First-principles data

Crystal & System & Theory & Remark & Result \\
\hline
clean Si(001)-2×1, with its top layer of Sb & reaction Ge (adatom) + Sb (top layer) → Ge (top layer) + Sb (adatom) (incorporation of an adatom), 2.36 nm² cell & r2SCAN+rVV10 & includes a rearrangement of the surface & mean Ge-host bond distance (Ge in the surface layer) 2.56 Å \\
H-covered Si(001)-2×1 & neutral Ge atom on Si's site, 2.36 nm² cell & r2SCAN+rVV10 & - & average Ge–host bond length for Ge in the sixth atomic layer 2.39 Å; mean length of the Ge atom's bonds to the host (in the ninth atomic layer) 2.39 Å \\